According to r²SCAN+rVV10, one CO molecule in a-TiSi₂O₆ (at one cell's bottleneck, in a ring of 2 Ti, 4 Si and 6 O atoms, centred 1.91 Å from the nearest atom of the undisturbed glass, closest contact O to O 2.55 Å) (remark: not checked against measurements; a learned potential made the glass) has an overall permeation barrier along the optimal minimum-energy path (MEP) through the glass, referenced to the isolated gas species of 0.92 eV and a zero-point energy correction to the permeation barrier of 0.06 eV.
According to rev-vdW-DF2 on r²SCAN+rVV10 geometries, one CH4 molecule in a-As₂Se₃ (in the limiting constriction of one cell, whose centre lies 2.2 Å from the nearest atom of the undistorted network, shortest contact 2.57 Å for H···As) (remark: not checked against measurements; a learned potential made the glass; one of the path's saddles is unconfirmed, so the barrier may be too low; a lower path may be missing) has an overall permeation barrier along the optimal minimum-energy path (MEP) through the glass, referenced to the isolated gas species of 1.03 eV and a diffusion barrier (highest point on the lowest-barrier path through the glass, relative to the lowest-energy site) of 1.13 eV.
At the PBE0-D3(BJ) on r²SCAN+rVV10 geometries level, one Ne atom in a-GeS₂ (at one cell's bottleneck, in a ring of 9 Ge and 8 S atoms, centred 2.4 Å from the nearest atom of the undisturbed glass, closest contact Ne to S 2.84 Å) (remark: not checked against measurements; a learned potential made the glass; the top is approximate, as no saddle converged) shows an overall permeation barrier along the optimal minimum-energy path (MEP) through the glass, referenced to the isolated gas species of 0.33 eV.
According to rev-vdW-DF2 on r²SCAN+rVV10 geometries, one NH3 molecule in Si₃₀B₈O₇₂ glass (a borosilicate with cation ratio B:Si = 4:15) (at one cell's bottleneck, in a ring of 7 Si and 7 O atoms, centred 1.27 Å from the nearest atom of the undisturbed glass, closest contact H to O 1.86 Å) (remark: not checked against measurements; the glass is a bond-switching model; a lower path may be missing) has an overall permeation barrier along the optimal minimum-energy path (MEP) through the glass, referenced to the isolated gas species of 0.78 eV and a diffusion barrier (highest point on the lowest-barrier path through the glass, relative to the lowest-energy site) of 1.80 eV.
At the rev-vdW-DF2 on r²SCAN+rVV10 geometries level, one He atom in a-Ta₃N₅ (at one cell's bottleneck, in a ring of 4 Ta and 4 N atoms, centred 1.66 Å from the nearest atom of the undisturbed glass, closest contact He to N 1.94 Å) (remark: not checked against measurements; a learned potential made the glass) shows an overall permeation barrier along the optimal minimum-energy path (MEP) through the glass, referenced to the isolated gas species of 1.97 eV.
According to PBE0-D3(BJ) on r²SCAN+rVV10 geometries, one CH4 molecule in amorphous GeSe2 (at one cell's bottleneck, centred 1.84 Å from the nearest atom of the undisturbed glass, closest contact H to Se 2.52 Å) (remark: not checked against measurements; a learned potential made the glass; the gas only turns or shifts at the saddle; the barrier is only a lower bound for its path; a lower path may be missing) has an overall permeation barrier along the optimal minimum-energy path (MEP) through the glass, referenced to the isolated gas species of 0.90 eV.